Calculated properties

diamond cubic Si (Fd-3m), C on Si's site next to interstitial H, net spin 0 μB at charge +1 and 1 μB at charge 0
functional: r2SCAN meta-GGA
remark: one charge would lose its carrier to a band; such energies were too low in their lab check
vertical emission energy for recombination of a conduction band electron with the defect in charge state +1: 0.72 eV
vertical valence-band-to-defect transition energy, initial charge +1: 0.06 eV

α-cristobalite SiO2(101) with 4.9 NH2 per nm², band of the scissor of NH2 bonded to Si (one mode per cell) at the reacting site after the step N-H* + Hf(NEtMe)4 → N-Hf(NEtMe)3* + HNEtMe, 1.6 nm² cell
functional: GGA-PBEsol
remark: not checked against measurements; one of several forms of this termination; the product may have lower forms
IR intensity per cell with the field normal to the surface: 11 km/mol

L10 HgPt, r2SCAN-optimized geometry
functional: r2SCAN + spin-orbit coupling
(ρ₀λ)_a, constant mean free path: 15.8 ×10⁻¹⁶ Ω m²
(ρ₀λ)_c, constant mean free path: 8.81 ×10⁻¹⁶ Ω m²
ρ×λ figure of merit (constant mean free path, from the isotropic average of the conductivity tensor): 12.5 ×10⁻¹⁶ Ω m²

bare Al(111), etch step SF6(g) → 3 F (each on 1 Al) + SF3 (near the surface, with no covalent bond to it), where the SF3 is held as a cation (SF6 breaking its S-F bond), 1.10 nm² cell
functional: rev-vdW-DF2//r2SCAN+rVV10
remark: not checked against measurements
adsorption energy before reaction (negative if bound): -0.18 eV
reaction energy relative to the separated reactants: -5.08 eV

reaction Al(C2H5)3* → Al(C2H5)2* + C2H5* on Al-terminated θ-CuAl2(001) precovered with 1.1 dmap per nm², 1.83 nm² cell, dmap: 1-dimethylamino-2-propoxide
functional: optB88-vdW//rev-vdW-DF2
remark: the same calculation in rev-vdW-DF2 missed its lab check on clean surfaces' barriers; the saddle has no imaginary mode on a rigid slab; the saddle is mainly another motion than the bond's breaking
transition-state energy relative to the gas-phase reactant: -1.20 eV

Lu6MoSb2 (No. 189), r2SCAN-optimized geometry
functional: r2SCAN meta-GGA
remark: without dispersion, so weakly bound layers or chains may lie too far apart
(ρ₀λ)_a, constant mean free path: 85.8 ×10⁻¹⁶ Ω m²
(ρ₀λ)_c, constant mean free path: 198 ×10⁻¹⁶ Ω m²
ρ×λ figure of merit (constant mean free path, from the isotropic average of the conductivity tensor): 106 ×10⁻¹⁶ Ω m²

p(2×2)-O/Ir(111) (0.25 ML, fcc hollow), Cl atom (in Cl3Si; bonded to Si; one of 2 alike) of reacted Si2Cl6 (split into Cl2Si (on Ir and O), Cl3OSi (with O from the slab, on Ir) and Cl (on Ir)), coverage 0.98 × 10¹⁴ cm⁻²
functional: r2SCAN on r2SCAN+rVV10 geometries
remark: other products may be lower
initial-state Bader charge of Cl (no core hole): -0.72 e

gaseous PtF6, 10 Pa mixed with 100 Pa of N2
functional: unimolecular rate theory on ωB97M-V//PBE0-D3(BJ)
remark: this method missed its lab check on main-group rates; spin-orbit coupling is treated only roughly
log k upper limit (base 10, k in s⁻¹) for total one-step unimolecular decomposition at 100 °C: -7.7
log k upper limit (base 10, k in s⁻¹) for total one-step unimolecular decomposition at 200 °C: -3.0
log k upper limit (base 10, k in s⁻¹) for total one-step unimolecular decomposition at 300 °C: -0.1
log k upper limit (base 10, k in s⁻¹) for total one-step unimolecular decomposition at 400 °C: 1.7
temperature at which the maximum estimate of the total one-step unimolecular dissociation rate reaches 0.01 s⁻¹: 230 °C

supported Co_4 cluster on bare θ-TaN(0001), Ta-terminated, most stable cluster geometry obtained, surface reaction not included
functional: RPBE
remark: the same calculation in r2SCAN+rVV10 missed its lab check; its magnetic state differs between methods
energy per atom to break the cluster up completely into isolated adatoms on the surface: -0.06 eV
ΔE for detaching one adatom to infinite separation on the surface: -0.12 eV
formation energy per metal atom (reference: bulk metal): -0.02 eV
energy released per atom on forming the adsorbed cluster from free gas-phase atoms (positive if exothermic): 4.37 eV
energy to split into supported clusters of 2 and 2 atoms: -0.06 eV

gas-phase dissociation RuCpH(CO) → RuH(CO) + Cp
functional: r2SCAN-D4//ωB97X-D3(BJ)
remark: not checked against measurements
BDE(0 K): 3.64 eV

clean (001) surface of C54-type TiSi2, tricarbonyl(trimethylenemethane)ruthenium adsorbed on a full inhibitor layer of (dimethylamino)trimethylsilane (bound by SiMe3(NMe2) → SiC3H9* + C2H6N*; 1.3 per nm²), less one molecule per cell,, 1.57 nm² supercell
functional: r2SCAN+rVV10
remark: the adsorbed molecule has taken so much charge that it has all but reacted; the slab has a lower form
shortest adsorbate–surface C–Si distance (C of the adsorbate, Si of the surface): 1.91 Å
shortest adsorbate–surface O–Ti distance (O of the adsorbate, Ti of the surface): 1.89 Å
Δz of the precursor's Ru from the undisturbed layer's top heavy atom, positive above it: -0.9 Å
net Bader charge of the adsorbed molecule: -3.71 e

C–H bond cleavage in chemisorbed CH, leaving C and H adatoms on Mo(321)
functional: rev-vdW-DF2
remark: not checked against measurements
reaction energy relative to isolated adsorbed species, without coadsorbate interactions: -0.18 eV

amorphous In2O3, O atom (neighbours In at 2.14 Å (which has 6 O), In at 2.21 Å (6 O), In at 2.31 Å (6 O), In at 2.31 Å (6 O)), pristine, quenched model 3, 1 eV broadening, energies calibrated against the measured ZnO peak
functional: r2SCAN with a full core hole
remark: not checked against measurements; a learned potential made the glass
cross section at the 1st of 3 maxima in the O K-edge NEXAFS spectrum: 1.02 Mb
O K-edge absorption cross section at the 2nd of 3 peaks: 0.99 Mb
O K-edge absorption cross section at the 3rd of 3 peaks: 0.42 Mb

HfO2 film on the In-terminated InP(001) substrate, In atom (bonded to 1 H at 1.72 Å, 1 O at 2.16 Å and 2 P at 2.55 to 2.56 Å; 0.5 Å into the InP from the interface) in a stack
functional: HSE06 hybrid DFT
remark: one small model of the interface
In IAO charge (ground state): 0.59 e

initially bare Cu(111), after adsorbing 6.1 O per nm², reaction 1/2 O2(g) → O(surface), 0.66 nm² cell
functional: RPBE//r2SCAN+rVV10
remark: r2SCAN+rVV10 missed its lab check
average reaction energy from zero to this coverage: -1.08 eV
avg. reaction energy, initial coverage 4.6 nm⁻², final coverage as stated: -0.78 eV

low-density a-InGaZnO4 model with ρ = 5.53 g·cm⁻³, Ga atom (bonded to 4 O; 2.33 Å from the defect) at interstitial H (charge -1; as a hydroxyl; nearest metals Ga at 2.3 Å, Ga at 2.4 Å, Ga at 3.0 Å, Ga at 3.0 Å and Ga at 3.1 Å)
functional: HSE06 on r2SCAN geometries
remark: such values missed their lab check; a learned potential made the glass; metals trap two of the electrons, and in HSE06 such forms are almost never as stable as charge +1; includes a lasting rearrangement of the glass
⁷¹Ga C_Q: 22.7 MHz

In3AlAs4 (P-43m), Zr on In's site, an ordered alloy, in the growth that favours it most, with chemical potentials relative to the elements of -2 eV for Zr and 0 eV for In
functional: r2SCAN+rVV10 with HSE06 band edges
remark: not checked against measurements
defect formation energy of the +1 charge state for EF at the valence band edge: 1.09 eV
defect formation enthalpy with the Fermi energy at midgap: 1.61 eV

4H-SiC (P63mc), vacancy of Si, 4H polytype, charge -1, spin 3/2, on the hexagonal site of Si, about C3v symmetry, nucleus: C with 4 Si at 1.88 to 1.91 Å, 2.96 Å from the atom with the most spin, mean of 3 alike
functional: PBEsol on HSE06 geometries
carbon-13 contact hyperfine coupling: 4.83 MHz
axial component b of the carbon-13 hyperfine tensor (A∥ = a + 2b): 1.25 MHz
local spin population from Voronoi analysis: 0.035 electrons

Al(CH3)Cl2* fragmentation step giving AlCl2* + CH3* on a CoAl(110) slab with an Al/Co mixed termination
functional: rev-vdW-DF2
remark: this method missed its lab check
Ea from the adsorbed reactant: 0.48 eV
transition-state energy relative to the gas-phase reactant: -1.28 eV

cristobalite-like GeSe2 (I-42d), interstitial B, with the pure elements as reservoirs
functional: r2SCAN+rVV10 with HSE06 band edges
remark: a lower state may be missing; not checked against measurements
defect formation enthalpy with the Fermi energy at midgap: 1.77 eV
equilibrium charge state for a mid-gap Fermi level: 0.00 e

aqueous reaction H3PO4 + Zn(OH)(OSn(OH)3)(H2O)2 → Zn(OH)(OP(O)(OH)2)(H2O)2 + Sn(OH)4, pure water as a continuum only, non-dissociated solutes at 1 mol/L
functional: ωB97M-V/SMD//B3LYP-D4
remark: checked against only a few measurements
reaction free energy at 25 °C: -73.5 kJ/mol
electronic energy change of the reaction: -61.9 kJ/mol

SiCl3 adspecies on the Si-terminated (011) surface of PtSi (cell axes b < a < c)
functional: rev-vdW-DF2
remark: this method missed its lab check
formation energy taking HCl(g), SiH4(g) and H2(g) as reference states: -3.49 eV

amorphous In-Ga-Zn oxide (In:Ga:Zn = 1:3:6), O atom (bonded to 1 Ga and 2 Zn; 3.81 Å from the defect) at interstitial H (charge -1; as H on metal; nearest metals Zn at 1.6 Å, Zn at 1.6 Å, In at 2.7 Å, Zn at 3.1 Å and Zn at 3.2 Å)
functional: r2SCAN meta-GGA
remark: such values missed their lab check; a learned potential made the glass; usually not the lowest form at this charge; includes a lasting rearrangement of the glass
¹⁷O quadrupolar coupling constant C_Q: 5.57 MHz
EFG asymmetry parameter η: 0.67

GaN (wurtzite), B content 16.7% of cation sites, (0001) layer under equibiaxial strain of -1%, one Ga40B8N48 special quasi-random cell, domain-wall-free polarity inversion through the h-BN-like layered structure
functional: GGA-PBEsol
half the switched polarization along c: 145.9 μC cm⁻²

a free neutral Tl atom, lowest spin-unrestricted state found
functional: scalar-relativistic r2SCAN
highest occupied orbital energy: -2.89 eV

gallium(III) arsenide (No. 216), substitutional Si on the As site at the (111) intrinsic stacking fault, -1 charge state, referenced to the corresponding bulk site on the energetically favored side of the polar fault
functional: PBEsol on rescaled r2SCAN geometries (VASP)
remark: not checked against measurements; uncertain by about 0.005 eV from the potential step across the fault
relative energy of the site in a hexagonally stacked layer 0.4 Å from the fault centre towards the anion-terminated face: 0.025 eV
segregation energy in a hexagonally stacked layer 2.9 Å from the fault centre towards the cation face: 0.017 eV
relative energy of the site in a cubic-stacked layer 3.7 Å from the fault centre towards the anion-terminated face: 0.008 eV

free-standing puckered SnSe ML with S at one Se site
functional: r2SCAN+rVV10
remark: such values missed their lab check
(0/-2) thermodynamic transition level above the valence band edge: 1.68 eV
(0/-2) thermodynamic transition level below the conduction band edge: -0.29 eV
Fermi-level position of the 0/-2 charge-state transition, with the vacuum level as zero: -2.98 eV

TiCl4/α-Al2O3(0001) (clean surface), intact molecule, surface coverage 0.73 nm^-2
functional: r2SCAN+rVV10
remark: partly dissociated, with a bond stretched by over 18%
Bader net charge on the adsorbed molecule or its fragments: -0.53 e
adsorption-induced change in vacuum level, ΔE_vac: 0.55 eV

the aqueous cleavage of the Si-N bond of Si(NH2)F2-NHSiH3 (a cluster model of silicon nitride) by HF2⁻, 3 further explicit waters, etchant at 1 mol/L, associative path
functional: ωB97M-V/C-PCM//B3LYP-D4
remark: this method missed its lab check; ωB97M-V's Si-N barriers are far below those from measured etch rates
Gibbs energy of activation at 25 °C taken as the largest increase from the reactants or any preceding minimum: 37.9 kJ/mol
log10 of the reaction rate per bond in 1/s from the Eyring equation at 25 °C with 1 M etchant: 6.1

amorphous In-Ga-Zn oxide (In:Ga:Zn = 3:1:2), Ga atom (neighbours O at 1.85, 1.91, 1.96, 1.98 and 2.00 Å; nearest metal Zn at 2.95 Å; 2.64 Å from the defect) at interstitial H (charge +1; as a hydroxyl; nearest metals Zn at 2.4 Å, In at 2.5 Å, Ga at 2.6 Å, Ga at 2.9 Å and In at 2.9 Å)
functional: HSE06 ΔSCF on r2SCAN geometries
remark: not checked against measurements; a learned potential made the glass; includes a lasting rearrangement of the glass; without the cell's charged background, about 0.2 eV higher per unit of positive charge
Ga 2p core-level binding energy shift relative to the Ga average in the defect-free film: -0.50 eV

tetragonal (P42/nmc) ZrO2 doped with Y on 6.25% of the cation sites, with compensating vacancies on 1.56% and uncompensated vacancies on 1.56% of the O sites, 0 GPa, Zr30Y2O62 quasirandom supercell, single configuration
functional: DFT-LDA
remark: the same calculation in r2SCAN+rVV10 missed its lab check
total energy relative to the ferroelectric orthorhombic phase (Pca21): -28.5 meV per formula unit

CH3C(C)C(CH)CH3* dissociation into CH3C(C)CCH3* and CH* on Ru(0001)
functional: harmonic transition-state theory on optB88-vdW//rev-vdW-DF2
remark: the same calculation in rev-vdW-DF2 missed its lab check on barriers
log10(kf/s⁻¹) at 200 °C: 4.8
log10(kf/s⁻¹) at 300 °C: 6.2
log10(kf/s⁻¹) at 400 °C: 7.3
log₁₀(k_−1/s⁻¹), reverse step, per site with θ = 1 for each reacting adsorbate, T = 300 °C: 5.8